[PBEsol] Nb5 O18 Sr7 [No. 14]: volume = 13.4 Å³ per atom